Calculated properties

## Au2Cu3 intermetallic in I4/mmm, No. 139, (101) slab, film thickness 9.0 Å
GGA-PBEsol results
work function φ: 4.78 eV

## Hf2InN in R-3m, As substituting for N, 1 in 7
optB86b-vdW results
density of states within about 0.4 eV of the Fermi energy: 0.396 states/eV per atom

## MgTa2Se2S2 in Pnnm, No. 58
GGA-PBEsol results
transverse sound velocity vt of the polycrystalline aggregate: 2.644 km/s
elastic Debye temperature θD: 327.6 K

## Ta2Pd4Au3 intermetallic in C2/m, No. 12, (100) slab, film thickness 8.4 Å
r2SCAN meta-GGA results
work function φ: 4.07 eV